Computed values

| crystal | symmetry | theory | remark | bulk modulus [GPa] |
|---|---|---|---|---|
| AuPd₄In | Cmmm, #65 | PET-OMat-S (machine-learned potential) | - | 144 |
| ScInS₂ | P6₃/mmc, #194 | PET-OMAD-S (machine-learned potential) | - | 53 |
| Mo₂RhCo | P4/mmm, #123 | r2SCAN | - | 281 |
| HfRu₄Zn₂Ge | P4/mmm, #123 | PBEsol | - | 220 |
| U2Cu4Bi5 | I4/mmm | PET-OMat-S (machine-learned potential) | not the ground state | 63 |
| Sr₃Al₂Cd₄ | C2/m, #12 | r2SCAN | - | 37 |
| CsNa₂BiSe₄ | I-42m, #121 | PET-OMat-S (machine-learned potential) | - | 15 |
| KUF₆ | R-3, #148 | SevenNet-l3i5 (machine-learned potential) | - | 13 |